Task: estimate the PBEsol result for MgHgS2 [#26].
Answer: frequency of the lowest Γ-point optical mode (negative values denote imaginary frequencies) 24.72 cm-1

Q: What does PBEsol give for ZrCoGe [#129]?
A: The frequency of the lowest Γ-point optical mode (negative values denote imaginary frequencies) is 119.2 cm-1.

Task: estimate the PBEsol result for Zr3TiRh4 [#123].
Answer: frequency of the lowest Γ-point optical mode (negative values denote imaginary frequencies) 44.90 cm-1

Q: What does rVV10 give for Bi2In3SbTe9 [Cm]?
A: The frequency of the lowest Γ-point optical mode (negative values denote imaginary frequencies) is 31.63 cm-1.

Task: estimate the PET-OMat-S (machine-learned potential) result for La2Zn3Al6 [#189].
Answer: frequency of the lowest Γ-point optical mode (negative values denote imaginary frequencies) 88.49 cm-1

Task: estimate the PBEsol result for SrPd2In [#166].
Answer: frequency of the lowest Γ-point optical mode (negative values denote imaginary frequencies) 79.62 cm-1

Task: estimate the r2SCAN result for VWSn [#139].
Answer: frequency of the lowest Γ-point optical mode (negative values denote imaginary frequencies) 58.75 cm-1

Task: estimate the r2SCAN result for Sc4HfN4 [#166].
Answer: frequency of the lowest Γ-point optical mode (negative values denote imaginary frequencies) 99.81 cm-1

Q: What does SevenNet-l3i5 (machine-learned potential) give for Ag5In2Sn2 [P-1] (remark: doubtful: it relaxed to a cell whose proportions differ from the given one's by over 8%)?
A: The frequency of the lowest Γ-point optical mode (negative values denote imaginary frequencies) is 14.91 cm-1.

Task: estimate the PET-OMat-S (machine-learned potential) result for Co2Pd2Ni [#160].
Answer: frequency of the lowest Γ-point optical mode (negative values denote imaginary frequencies) 66.41 cm-1

Task: estimate the PET-OMat-S+D3(BJ) (machine-learned potential) result for CdPSe2S [#12].
Answer: frequency of the lowest Γ-point optical mode (negative values denote imaginary frequencies) 18.44 cm-1

Q: What does MACE-MPA-0 (machine-learned potential) give for MnRuCoSi [#216]?
A: The frequency of the lowest Γ-point optical mode (negative values denote imaginary frequencies) is 214.6 cm-1.

Task: estimate the EAM (force field) result for MgTi2Pt2 [#127] (remark: doubtful: it relaxed to a cell whose proportions differ from the given one's by over 8%).
Answer: frequency of the lowest Γ-point optical mode (negative values denote imaginary frequencies) 15.47 cm-1

Task: estimate the PBEsol result for HfPtNiZn [#119].
Answer: frequency of the lowest Γ-point optical mode (negative values denote imaginary frequencies) 129.4 cm-1

Task: estimate the SevenNet-l3i5 (machine-learned potential) result for Ti3GeC [Cmcm].
Answer: frequency of the lowest Γ-point optical mode (negative values denote imaginary frequencies) 126.0 cm-1

Task: estimate the PBEsol result for HgP2 [#33].
Answer: frequency of the lowest Γ-point optical mode (negative values denote imaginary frequencies) 41.74 cm-1